DFT results

BeHg3S4 (space group I-42m)
functional: r²SCAN+D3(BJ)
hole effective mass mh* harmonically averaged over directions: 0.244 m_0

In2Se5 (space group I4/m)
functional: BLYP+D3
hole effective mass mh* harmonically averaged over directions: 0.697 m_0

Pt4Se3S (space group P-1)
functional: HLE17
remark: doubtful: the gap is so narrow that the bands may be inverted
hole effective mass mh* harmonically averaged over directions: 0.770 m_0

ZnBi2O4 (space group C2/m)
functional: PBEsol
hole effective mass mh* harmonically averaged over directions: 0.935 m_0
VRH shear modulus G: 30.30 GPa
isotropic Young's modulus in the Voigt–Reuss–Hill (VRH) scheme: 78.33 GPa
Poisson's ratio (Voigt–Reuss–Hill average): 0.292
isotropic aggregate VP: 3.433 km/s

RuTlF6 (space group R-3m)
functional: HSE06
remark: doubtful
hole effective mass mh* harmonically averaged over directions: 1.993 m_0

TiGeTe6 (space group C2/m), isolated sheet, 2-layer slab
functional: rev-vdW-DF2
hole effective mass mh* harmonically averaged over directions: 0.163 m_0

Rb2MgCdF6 (space group Fm-3m)
functional: PBEsol
remark: doubtful
hole effective mass mh* harmonically averaged over directions: 6.741 m_0

InGa2Te3 (space group Cm), isolated sheet, 1 monolayer
functional: rVV10
hole effective mass mh* harmonically averaged over directions: 0.328 m_0